## Ag substituting for Al at the Σ3 (112)[1-10] symmetric tilt grain boundary in CsCl-type RuAl, most stable site, one solute atom per 0.87 nm²
r2SCAN meta-GGA results
remark: a lower, rearranged form isn't counted; the host has moments that may be an artifact
shortest Ag-Al distance from the solute: 2.55 angstrom
shortest Ag-Ru distance from the solute: 2.63 angstrom
Ag solute charge from Bader analysis: -0.39 e
Hirshfeld-projected local moment on the Ag impurity atom: 0.00 Bohr magnetons
Voronoi cell volume of the Ag solute: 14.3 Å^3

## Ag_Al at the Σ5 (210)[001] STGB in L1₂ Al3Sc, optimal segregation site, A = 1.12 nm² per solute atom
r2SCAN meta-GGA results
shortest Ag-Al distance from the solute: 2.53 angstrom
shortest Ag-Sc distance from the solute: 3.13 angstrom
Voronoi cell volume of the Ag solute: 18.6 Å^3